First-principles data

According to r2SCAN + one-dimensional multiphonon theory with HSE06 coupling, the point defect Pd_Si in 4H-SiC (at the h site of Si, total magnetic moment 3 μ_B for q = -1 and 2 μ_B for q = -2) (remark: from an extrapolated curve; such values missed their lab check badly, and real capture can be far faster) has a direct nonradiative multiphonon electron capture cross section at room temperature, initial charge state -1 of 2.7e-17 cm². According to HISS + one-dimensional multiphonon theory with HSE06 coupling, P on O's site in monoclinic HfO2 (P21/c) (on the O site with 4 Hf neighbours at a mean 2.20 Å, net spin 0 μB at charge +3 and 1 μB at charge +2, in a metastable form at charge +2) (remark: it has rearranged away from the named sites; one charge is never the lowest (negative U); from an extrapolated curve; near or past the s-wave limit, so it only shows fast capture; such values missed their lab check badly, and real capture can be far faster) has a direct nonradiative multiphonon electron capture cross section at room temperature, initial charge state +3 of 2.3e-13 cm². According to DD-r2SCAN + one-dimensional multiphonon theory with HSE06 coupling, the point defect N_O in monoclinic indium gallium zinc oxide InGaZnO4 (P2/m, #10) (cation-ordered structure, O site coordinated by 3 In + 1 Zn (mean distance 2.12 Å), total magnetic moment 0 μB for q = +5 and 1 μB for q = +4) (remark: it has rearranged away from the named sites; an unsure charge correction; from an extrapolated curve; other routes probably dominate; depends on where the coupling is taken; such values missed their lab check badly, and real capture can be far faster) has a direct nonradiative multiphonon electron capture cross section at room temperature, initial charge state +5 of 2.3e-20 cm². At the r2SCAN + one-dimensional multiphonon theory with HSE06 coupling level, B_Ga–Vac_Ga in gallium nitride GaN (net spin moment: 2 μB for charge -1, 1 μB for charge -2) (remark: from an extrapolated curve; other routes probably dominate; such values missed their lab check badly, and real capture can be far faster) shows a hole capture cross-section σp at room temperature via direct multiphonon emission, defect charge q = -2 before capture of 1.9e-19 cm².